Computed values

Calculations on a surface Cu atom (bonded to 9 Cu, and to N of the adsorbate; 0.2 Å above the adsorbate-free surface's top heavy atom) beside intact adsorbed HNEt2 on Cu(111) (clean surface) (at a coverage of 1.14/nm²) with PBEsol ΔSCF on r2SCAN+rVV10 geometries (remark: its lab check passed, but had no case like this) yield a Cu 2p3/2 binding energy (referenced to the Fermi level, calibrated to one measured line) of 932.48 eV and a copper 2p3/2 core-electron binding energy shift (ΔCEBE) from the same level in the substrate of -0.33 eV.